DFT results

When a two-dimensional structure of BiSb₃Se₆ is calculated with PBEsol, the VBM depth below vacuum is 5.50 eV. When a (11-20)-oriented surface of AsP [R3m] (16.3 Å film) is calculated with PBEsol, the avg. NN distance rNN is 2.348 angstrom, the slab thickness between the outermost nuclei is 14.37 angstrom and the separation of the closest pair of atoms is 2.285 angstrom. We ran HSE06@PBE on a (010)-oriented surface of monoclinic HfO₂ (10.3 Å film) and found that its VBM depth below vacuum is 4.86 eV. When the neutral silicon vacancy (site 2 of 7) in ordered Ge₀.₃Si₀.₇ [Cm] (30-atom cell) is calculated with LDA, the mean radial displacement of the defect's first coordination shell (positive outward) is -0.324 angstrom and the largest displacement of a host atom is 0.344 angstrom. We ran PET-OMAD-S+D3(BJ) (machine-learned potential) on H₂Mg₄O₅ [P-3m1] and found that its average volume per atom is 8.3 A^3/atom. When GeSe₆Sn₂ [P-31m] is calculated with PET-OMAD-S+D3(BJ) (machine-learned potential), the average volume per atom is 22.5 A^3/atom. When MoSi [P213] is calculated with PBE, the lattice parameter along the a axis is 4.875 angstrom, the mass per unit volume is 7.112 g/cm^3, the avg. NN distance rNN is 2.441 angstrom and the separation of the closest pair of atoms is 2.441 angstrom. We ran PBE0@PBE on LaO₄Ta [C2/c] and found that its computed VBM–CBM gap is 6.63 eV. We ran PBE on germanium substituting for arsenic (10-fold site) in AgAs₄Co [R-3m] (6.25% Ge) and found that its lattice parameter along the a axis is 4.208 angstrom, its cell length c is 21.80 angstrom, its average bond length at the dopant site (10 nearest neighbors) is 2.787 angstrom and its volume change per atom is -0.243 %. We ran r2SCAN+D4 on the (10-10) surface of lonsdaleite (C) [P63/mmc] (4.3 Å film, hydrogen-capped) and found that its electron affinity is 0.65 eV. We ran PET-OMat-S (machine-learned potential) on C₂Ge₄PbSi₄Sn [Cm] and found that its bulk modulus B0 is 76 GPa. We ran PET-OMat-S (machine-learned potential) on C₂SiW [P6₃mc] and found that its bulk modulus B0 is 218 GPa.